DFT results

[PBEsol] Mg2VTaN4 [P2/m, No. 10]: density = 7.150 g/cm³, avg. NN distance r_NN = 2.113 angstrom, lattice parameter a = 5.155 angstrom, lattice parameter b = 2.994 angstrom, unit cell dimension c = 5.352 angstrom, β (conventional cell) = 108.9 degrees
[r2SCAN] BaPtTeSe6 [P312, No. 149]: density = 5.640 g/cm³, avg. NN distance r_NN = 2.600 angstrom, lattice parameter a = 6.644 angstrom, unit cell dimension c = 7.192 angstrom, mean distance d_avg of the 2 nearest atoms from the Se site = 2.571 angstrom
[r2SCAN] BaAuZn [Cmcm, No. 63]: density = 7.921 g/cm³, avg. NN distance r_NN = 2.933 angstrom, lattice parameter a = 4.638 angstrom, lattice parameter b = 7.958 angstrom, unit cell dimension c = 9.081 angstrom, mean distance d_avg of the 16 nearest atoms from the Ba site = 3.769 angstrom
[r2SCAN] Ta4C3P [R-3m, No. 166]: density = 13.30 g/cm³, avg. NN distance r_NN = 2.257 angstrom, lattice parameter a = 3.199 angstrom, unit cell dimension c = 33.41 angstrom, first-shell ⟨d⟩ at the Ta site = 2.226 angstrom
[PBEsol] Co2Au10InSn3 [Cm], spins alternating (110) planes: density = 15.12 g/cm³, avg. NN distance r_NN = 2.733 angstrom
[r2SCAN] ordered Hf0.5Zr0.5Nb2MoC3 [Pm, No. 6]: density = 8.557 g/cm³, avg. NN distance r_NN = 2.202 angstrom, lattice parameter a = 5.436 angstrom, lattice parameter b = 3.139 angstrom, unit cell dimension c = 10.45 angstrom, β (conventional cell) = 100.0 degrees
[r2SCAN] Ru8Ga [I4/mmm, No. 139]: density = 11.80 g/cm³, avg. NN distance r_NN = 2.603 angstrom, lattice parameter a = 8.076 angstrom, unit cell dimension c = 3.791 angstrom, mean distance d_avg of the 12 nearest atoms from the Ru site = 2.683 angstrom
[PBEsol] UAgSi [P63/mmc, No. 194]: density = 11.52 g/cm³, avg. NN distance r_NN = 2.748 angstrom, lattice parameter a = 4.722 angstrom, unit cell dimension c = 5.584 angstrom, mean distance d_avg of the 11 nearest atoms from the Si site = 2.922 angstrom
[r2SCAN] WNiGa [Cmmm, No. 65]: density = 12.77 g/cm³, avg. NN distance r_NN = 2.522 angstrom, lattice parameter a = 3.984 angstrom, lattice parameter b = 10.37 angstrom, unit cell dimension c = 3.932 angstrom, mean distance d_avg of the 13 nearest atoms from the Ga site = 2.740 angstrom
[r2SCAN] CrNi2Al [Pm-3m, No. 221] (remark: not the ground state): density = 6.733 g/cm³, avg. NN distance r_NN = 2.477 angstrom, lattice parameter a = 5.786 angstrom
[r2SCAN] BeCd6Se7 [R3, No. 146]: density = 5.469 g/cm³, avg. NN distance r_NN = 2.509 angstrom, lattice parameter a = 11.19 angstrom, unit cell dimension c = 10.39 angstrom, first-shell ⟨d⟩ at the Se site = 2.551 angstrom
[r2SCAN] MgScSn6 [P4/mmm, No. 123]: density = 6.550 g/cm³, avg. NN distance r_NN = 3.231 angstrom, lattice parameter a = 6.561 angstrom, unit cell dimension c = 4.603 angstrom, mean distance d_avg of the 12 nearest atoms from the Sn site = 3.272 angstrom